formula  case  functional  remark  result
the Σ17 (410)[001] symmetric tilt grain boundary in CsCl-type RuAl  -  r2SCAN + Landauer transport  this method missed its lab check on pure metals' clean boundaries; a lower structure may exist  ASR (area-specific resistance) 1.05 fΩ m²; mean electron reflection probability 57.5 %; areal Landauer conductance 0.5490 ×10¹⁵ S/m²
Σ33 (714)[11-2] symmetric tilt grain boundary in bcc W  -  LAK + Landauer transport  the same calculation in r2SCAN missed its lab check  ASR (area-specific resistance) 1.62 fΩ m²; mean electron reflection probability 54.3 %; areal Landauer conductance 0.3363 ×10¹⁵ S/m²
hcp Ru(0001) / 3.1 O atoms per nm² / CsCl-type RuAl(110) junction  listed bottom to top, 15:8 surface-cell match, strain ≤ 2%, close-packed rows parallel  r2SCAN + Landauer transport  this method missed its lab check on sharp joins of pure metals; an idealized interface; it has moments that may be an artifact  ASR (area-specific resistance) 1.35 fΩ m²; average reflection probability R for electrons incident from the lower Ru side 70.3 %; ⟨R⟩ from the top RuAl side 63.5 %; areal Landauer conductance 0.4941 ×10¹⁵ S/m²
Σ17(223) symmetric grain boundary with a [11̄0] tilt axis in FCC Rh  -  LAK + Landauer transport  the same calculation in r2SCAN missed its lab check  ASR (area-specific resistance) 0.360 fΩ m²; mean electron reflection probability 45.0 %; areal Landauer conductance 1.249 ×10¹⁵ S/m²
Σ9 (552)/(-1-12)[1-10] asymmetric tilt grain boundary in CsCl-type NiAl  -  r2SCAN + Landauer transport  this method missed its lab check on pure metals' clean boundaries; may depend on the cell's size  ASR (area-specific resistance) 0.879 fΩ m²; mean electron reflection probability for incidence from the (552) grain 48.1 %; mean electron reflection probability for incidence from the (1̄1̄2) grain 47.8 %; areal Landauer conductance 0.5458 ×10¹⁵ S/m²
the Σ21 (4-21)[11-2] symmetric tilt grain boundary in fcc Ag  -  r2SCAN + Landauer transport  this method missed its lab check  ASR (area-specific resistance) 0.105 fΩ m²; mean electron reflection probability 8.51 %; areal Landauer conductance 0.8071 ×10¹⁵ S/m²
fcc Ir(001)/F/fcc Ir(001) junction with 6.8 F atoms per nm²  lower layer first, close-packed rows parallel  PBEsol + Landauer transport  the same calculation in r2SCAN missed its lab check on sharp joins of pure metals; an idealized interface; a lower structure may exist  ASR (area-specific resistance) 0.581 fΩ m²; mean electron reflection probability 54.2 %; areal Landauer conductance 0.9330 ×10¹⁵ S/m²
the Σ93 (825)[11-2] symmetric tilt grain boundary in fcc Cu  -  LAK + Landauer transport  the same calculation in r2SCAN missed its lab check  ASR (area-specific resistance) 0.130 fΩ m²; mean electron reflection probability 13.0 %; areal Landauer conductance 0.9985 ×10¹⁵ S/m²
bcc Mo(110) / Pmmn Cu3Al(100) junction  stacking from bottom to top, 10:3 coincidence cell, strain ≤ 1.1%, close-packed rows rotated by 5° from one crystal to the next  LAK + Landauer transport  the same calculation in r2SCAN missed its lab check on sharp joins of pure metals; an idealized interface  ASR (area-specific resistance) 1.68 fΩ m²; average reflection probability R for electrons incident from the lower Mo side 65.8 %; ⟨R⟩ from the top Cu₃Al side 63.6 %; areal Landauer conductance 0.3861 ×10¹⁵ S/m²
asymmetric 35.4° grain boundary (1 -4 1)/(-11 -4 5) (Σ27) in L12 Al3Li  -  PBEsol + Landauer transport  the same calculation in r2SCAN missed its lab check on pure metals' clean boundaries; a form of nearly equal energy has another resistance  ASR (area-specific resistance) 0.712 fΩ m²; mean electron reflection probability for incidence from the (1 4̄ 1) grain 40.0 %; mean electron reflection probability for incidence from the (1̄1 4̄ 5) grain 40.2 %; areal Landauer conductance 0.5629 ×10¹⁵ S/m²
asymmetric 45° grain boundary (11 -2 -9 -8)/(-3 10 -7 -12) in hcp Ru  -  LAK + Landauer transport  the same calculation in r2SCAN missed its lab check  ASR (area-specific resistance) 0.742 fΩ m²; mean electron reflection probability for incidence from the (11 2̄ 9̄ 8̄) grain 53.4 %; average electron reflection probability on incidence from the (-3 10 -7 -12) grain 56.5 %; areal Landauer conductance 0.7412 ×10¹⁵ S/m²
bcc Mo(110)/melt-quenched Ta₂N/bcc Mo(110) junction with a Ta₂N thickness of about 10 Å  3 small samples computed, value for the lowest in energy, bottom layer written first and top layer last, close-packed atomic rows parallel  PBEsol + Landauer transport  the same calculation in r2SCAN missed its lab check on sharp joins of pure metals; a learned potential made the glass; the film has reacted with the leads  ASR (area-specific resistance) 3.04 fΩ m²; mean electron reflection probability 78.5 %; areal Landauer conductance 0.2577 ×10¹⁵ S/m²
asymmetric 81° grain boundary (5 -2 2)/(-9 5 -6) in L10 TiAl  -  LAK + Landauer transport  the same calculation in r2SCAN missed its lab check on pure metals' clean boundaries; without spin, though a magnetic state lies lower  ASR (area-specific resistance) 1.58 fΩ m²; mean electron reflection probability 57.1 %; areal Landauer conductance 0.3609 ×10¹⁵ S/m²
asymmetric Σ3 [11̄0] tilt boundary of a (332̄)/(1̄ 1̄ 14) bicrystal of bcc Ta  -  r2SCAN + Landauer transport  this method missed its lab check  ASR (area-specific resistance) 0.526 fΩ m²; mean electron reflection probability for incidence from the (332̄) grain 47.0 %; mean electron reflection probability for incidence from the (1̄ 1̄ 14) grain 48.7 %; areal Landauer conductance 0.9093 ×10¹⁵ S/m²
(30-32)[1-210] symmetric tilt grain boundary in AlB2-type TiB2  -  PBEsol + Landauer transport  the same calculation in r2SCAN missed its lab check on pure metals' clean boundaries  ASR (area-specific resistance) 3.00 fΩ m²; mean electron reflection probability 50.2 %; areal Landauer conductance 0.1670 ×10¹⁵ S/m²
N-terminated rock-salt TiN(111), 7 atomic planes thick, sandwiched between CsCl-type RuSi(110)  stack listed bottom to top, 7:11:7 surface unit cells, maximum strain 2.6%, twist between close-packed rows of successive crystals 17° then 17°  r2SCAN + Landauer transport  this method missed its lab check on sharp joins of pure metals; an idealized interface  ASR (area-specific resistance) 7.94 fΩ m²; mean electron reflection probability 75.8 %; areal Landauer conductance 0.09538 ×10¹⁵ S/m²
hcp Ru(0001) / Mo-terminated A15 Mo3Al(001) junction  stacking from bottom to top, 15:4 coincidence cell, strain ≤ 1.7%, close-packed rows rotated by 14° from one crystal to the next  LAK + Landauer transport  the same calculation in r2SCAN missed its lab check on sharp joins of pure metals; an idealized interface; a lower structure may exist  ASR (area-specific resistance) 1.72 fΩ m²; average reflection probability R for electrons incident from the lower Ru side 79.6 %; ⟨R⟩ from the top Mo₃Al side 38.4 %; areal Landauer conductance 0.3432 ×10¹⁵ S/m²
bcc W(110)/O (7 at./nm²)/fcc Cu(111) stack  stacking from bottom to top, 14:18 coincidence cell, strain ≤ 1.3%, close-packed rows rotated by 6° from one crystal to the next  PBEsol + spin-orbit coupling + Landauer transport  the same calculation in r2SCAN missed its lab check on sharp joins of pure metals; an idealized interface  ASR (area-specific resistance) 1.90 fΩ m²; average reflection probability R for electrons incident from the lower W side 55.8 %; electron reflection coefficient R (mean), top Cu side incidence 70.3 %; areal Landauer conductance 0.3316 ×10¹⁵ S/m²
the fcc Cu(111) / about 10 Å of melt-quenched Ta3SiN2 / fcc Cu(111) junction  the lowest in energy of 3 small samples, listed from the bottom up, close-packed rows parallel, the two leads twinned  LAK + Landauer transport  the same calculation in r2SCAN missed its lab check on sharp joins of pure metals; a learned potential made the glass  ASR (area-specific resistance) 2.68 fΩ m²; mean electron reflection probability 75.0 %; areal Landauer conductance 0.2794 ×10¹⁵ S/m²
Ni-rich antiphase boundary on (1 1 1) with displacement vector 1/2[1 0 0] in fluorite NiSi2  -  PBEsol + Landauer transport  the same calculation in r2SCAN missed its lab check on pure metals' clean boundaries  ASR (area-specific resistance) 0.453 fΩ m²; mean electron reflection probability 21.8 %; areal Landauer conductance 0.4806 ×10¹⁵ S/m²
L12 Al3Sc(111) / 2 atomic planes of rock-salt TiN(001) / L12 Al3Sc(111) junction  bottom/middle/top, coincidence cell of 3:10:3 surface cells, strained by ≤ 2.3%, parallel close-packed rows, top and bottom leads aligned  LAK + Landauer transport  the same calculation in r2SCAN missed its lab check on sharp joins of pure metals; an idealized interface  ASR (area-specific resistance) 3.62 fΩ m²; mean electron reflection probability 66.2 %; areal Landauer conductance 0.1830 ×10¹⁵ S/m²
asymmetric 48.9° grain boundary (1 -4 0)/(-10 -2 7) (Σ51) in bcc Mo  -  r2SCAN + Landauer transport  this method missed its lab check  ASR (area-specific resistance) 1.02 fΩ m²; mean electron reflection probability for incidence from the (1 4̄ 0) grain 56.4 %; mean electron reflection probability for incidence from the (1̄0 2̄ 7) grain 54.2 %; areal Landauer conductance 0.5424 ×10¹⁵ S/m²
the (102)[010] symmetric tilt grain boundary in C11b MoSi2  -  PBEsol + Landauer transport  the same calculation in r2SCAN missed its lab check on pure metals' clean boundaries; a lower structure may exist; sensitive to the cell, as the crystal has few channels  ASR (area-specific resistance) 12.8 fΩ m²; mean electron reflection probability 66.1 %; areal Landauer conductance 0.05159 ×10¹⁵ S/m²
the asymmetric 60° grain boundary (1 2 0)/(-1 5 0) in C54 TiSi2  with a the shortest axis and c the longest  LAK + Landauer transport  the same calculation in r2SCAN missed its lab check on pure metals' clean boundaries  ASR (area-specific resistance) 1.91 fΩ m²; mean electron reflection probability for incidence from the (1 2 0) grain 55.2 %; mean electron reflection probability for incidence from the (1̄ 5 0) grain 53.6 %; areal Landauer conductance 0.2846 ×10¹⁵ S/m²
the MnP-type NiSi(010) / 7 C atoms per nm² / MnP-type NiSi(010) junction  listed from the bottom up, close-packed rows parallel  r2SCAN + Landauer transport  this method missed its lab check on sharp joins of pure metals; an idealized interface; a lower structure may exist  ASR (area-specific resistance) 3.05 fΩ m²; mean electron reflection probability 62.9 %; areal Landauer conductance 0.2065 ×10¹⁵ S/m²
the (32-52) twin boundary in WC-type WC  -  LAK + Landauer transport  the same calculation in r2SCAN missed its lab check on pure metals' clean boundaries  ASR (area-specific resistance) 5.41 fΩ m²; mean electron reflection probability 52.8 %; areal Landauer conductance 0.09761 ×10¹⁵ S/m²
7 atomic planes of Ti-terminated cubic (rock-salt) TiN(111) sandwiched between two bcc W(110) electrodes  bottom → top, 10:9:10 surface cells, ε_max = 1.3%, close-packed rows ∥  r2SCAN + Landauer transport  this method missed its lab check on sharp joins of pure metals; an idealized interface  ASR (area-specific resistance) 2.76 fΩ m²; mean electron reflection probability 69.1 %; areal Landauer conductance 0.2509 ×10¹⁵ S/m²
(201)[010] symmetric tilt grain boundary in θ-CuAl2  -  LAK + Landauer transport  the same calculation in r2SCAN missed its lab check on pure metals' clean boundaries; may include another fault beside the boundary  ASR (area-specific resistance) 0.904 fΩ m²; mean electron reflection probability 45.7 %; areal Landauer conductance 0.5055 ×10¹⁵ S/m²
Si-terminated fluorite CoSi2(111) / CsCl-type RhAl(110) junction  listed from the bottom up, strained by up to 2%, each crystal's close-packed rows turned from the last one's by 9°  LAK + Landauer transport  the same calculation in r2SCAN missed its lab check on sharp joins of pure metals; an idealized interface  ASR (area-specific resistance) 4.11 fΩ m²; ⟨R⟩ for electrons incident from the bottom CoSi₂ 79.2 %; ⟨R⟩ from the top RhAl side 58.9 %; areal Landauer conductance 0.1680 ×10¹⁵ S/m²
Σ11 (332)[1-10] symmetric tilt grain boundary in CsCl-type RhAl  -  LAK + Landauer transport  the same calculation in r2SCAN missed its lab check on pure metals' clean boundaries  ASR (area-specific resistance) 3.80 fΩ m²; mean electron reflection probability 60.7 %; areal Landauer conductance 0.1598 ×10¹⁵ S/m²
Σ3 [11̄0] (441)/(225) asymmetric tilt boundary in fcc gold  -  PBEsol + spin-orbit coupling + Landauer transport  the same calculation in r2SCAN missed its lab check  ASR (area-specific resistance) 0.133 fΩ m²; mean electron reflection probability for incidence from the (441) grain 11.3 %; mean electron reflection probability for incidence from the (225) grain 9.63 %; areal Landauer conductance 0.7888 ×10¹⁵ S/m²
bcc W(110) / 6 atomic planes of Ta-terminated anti-CdI2-type Ta2N(0001) / bcc W(110) junction  bottom → top, 9:8:9 surface cells, ε_max = 2.1%, close-packed rows ∥  PBEsol + spin-orbit coupling + Landauer transport  the same calculation in r2SCAN missed its lab check on sharp joins of pure metals; an idealized interface  ASR (area-specific resistance) 2.92 fΩ m²; mean electron reflection probability 68.6 %; areal Landauer conductance 0.2348 ×10¹⁵ S/m²